First-principles data

r²SCAN+U predicts that TaTiCrO₆ (P4₂nm) has a conduction-band effective mass parallel to the ab plane of 2.1 m_e and an electron m* (∥ c) of 1.3 m_e.

r²SCAN+U gives MnTi₃Sb₂P₆O₂₄ (P1) an effective electron mass at 3° to the [011] direction of 22 m_e.

r²SCAN+rVV10 predicts that C₁₃H₁₀CrO₅ (P-1) has an electron effective mass at 4° from the a axis of 15 m_e and an electron effective mass at 18° from the c axis of 17 m_e.

r²SCAN+rVV10 predicts that C15H13F (Cc) has an electron m* (∥ b) of 2.1 m_e, an effective mass of electrons normal to the (100) plane of 2.2 m_e and an electron m* (∥ c) of 5.9 m_e.

r²SCAN gives FeRaN₃ (Cmcm) an electron effective mass along a of 0.50 m_e, an electron m* (∥ c) of 2.3 m_e and an electron m* (∥ b) of 5.0 m_e.

r²SCAN predicts that Ga₂CaAs₂ (P6₃/mmc) has a conduction-band effective mass parallel to the ab plane of 0.27 m_e and an electron m* (∥ c) of 0.21 m_e.

r²SCAN+rVV10 gives AuSrNaSe₂ (P2/c) an electron effective mass along [101] of 0.31 m_e, an electron m* (∥ b) of 0.72 m_e and an effective electron mass at 7° to the [10−1] direction of 1.2 m_e.

r²SCAN gives Ba5SiO4Cl6 (C2/c) an effective electron mass at 11° to the [10−1] direction of 0.56 m_e, an electron m* (∥ b) of 0.71 m_e and an electron effective mass along [101] of 0.71 m_e.

r²SCAN+U+rVV10 gives CrTl₂Cl₅ (P4/mmm) an electron m* (∥ c) of 0.31 m_e.

r²SCAN predicts that Zn₂PO₄F (C2/c) has an effective electron mass at 6° to the [10−1] direction of 0.41 m_e, an electron m* (∥ b) of 0.43 m_e and an effective electron mass at 12° to the [101] direction of 0.44 m_e.

r²SCAN+rVV10 predicts that Rb8H3Cl4F (R-3m) has a conduction-band effective mass parallel to the ab plane of 0.59 m_e and an electron m* (∥ c) of 0.65 m_e.

r²SCAN+rVV10 predicts that AgSe2O5 (C2/c) has an electron effective mass at 12° from the normal to the ab plane of 1.8 m_e, an electron effective mass at 12° from the a axis of 3.5 m_e and an electron m* (∥ b) of 7.0 m_e.

r²SCAN+rVV10 predicts that Cd₂SrRb₃Cl₉ (P-3m1) has a conduction-band effective mass parallel to the ab plane of 0.35 m_e and an electron m* (∥ c) of 0.54 m_e.

r²SCAN+rVV10 gives AgK₂Br₄ (P4/mmm) a conduction-band effective mass parallel to the ab plane of 0.92 m_e.

r²SCAN+rVV10 predicts that C15H22O3 (P1) has an electron effective mass at 7° from the a axis of 1.0 m_e, an electron effective mass at 14° from the c axis of 4.8 m_e and a conduction-band effective mass 13° off the ac-plane normal of 16 m_e.

r²SCAN+rVV10 gives C₈H₁₈Cl₂N₂O₂Zn (P-1) an effective electron mass at 20° to the [1−10] direction of 1.4 m_e, an effective electron mass at 18° to the [110] direction of 1.6 m_e and an electron effective mass at 13° from the normal to the ab plane of 2.8 m_e.

r²SCAN+U gives LiMnAsO4 (Pnma) an electron m* (∥ c) of 0.46 m_e, an electron effective mass along a of 0.48 m_e and an electron m* (∥ b) of 0.49 m_e.

r²SCAN+rVV10 predicts that Zn₃PI₃ (Pm) has an electron effective mass at 4° from the a axis of 0.26 m_e and an electron effective mass perpendicular to that direction of 0.19 m_e.

r²SCAN+rVV10 predicts that C₂₈H₃₂ClCuN₈S₄ (I-4) has a conduction-band effective mass parallel to the ab plane of 15 m_e and an electron m* (∥ c) of 6.4 m_e.

r²SCAN+rVV10 predicts that KHgCl3 (C2/m) has an effective electron mass at 7° to the [10−1] direction of 0.43 m_e, an electron m* (∥ b) of 0.59 m_e and an electron effective mass at 24° from the normal to the ab plane of 0.74 m_e.

r²SCAN+rVV10 predicts that C15H11Cl2NOS (P-1) has an electron effective mass at 18° from the c axis of 2.4 m_e, an effective electron mass at 25° to the [1−10] direction of 5.0 m_e and an effective electron mass at 6° to the [110] direction of 9.8 m_e.

r²SCAN+rVV10 predicts that PaCsOBr₄ (C2/m) has an electron m* (∥ b) of 13 m_e.

r²SCAN predicts that AgLiF₆ (R-3) has a conduction-band effective mass parallel to the ab plane of 12 m_e and an electron m* (∥ c) of 6.0 m_e.

r²SCAN+rVV10 predicts that SnCa₂SrTe₄ (P2/m) has an electron m* (∥ b) of 0.31 m_e, an effective electron mass at 2° to the [101] direction of 0.35 m_e and an effective electron mass at 2° to the [10−1] direction of 0.65 m_e.